- monoclinic hafnium oxide, N–N complex (N_O–N_O), charge +1, spin 1/2, on the O site with 3 Hf at a mean 2.08 Å and the O site with 3 Hf at a mean 2.08 Å, about C1 symmetry, nucleus: Hf with 5 O at 2.09 to 2.17 Å and 2 N at 2.10 to 2.19 Å, 2.1 Å from the atom with the most spin: PBEsol on HSE06 geometries (remark: the isotropic part lacks core polarization) Hf-177 isotropic HFCC -7.80 MHz, dipolar ¹⁷⁷Hf hyperfine coupling constant T (A∥ = a_iso + 2T) 1.70 MHz
- the gas-phase dissociative electron attachment e⁻ + CuH(vtms) → Cu(vtms) + H⁻, vtms: vinyltrimethylsilane: r2SCAN-D4//ωB97X-D3(BJ) (remark: not checked against measurements) reaction threshold energy from thermochemistry at 0 K 2.96 eV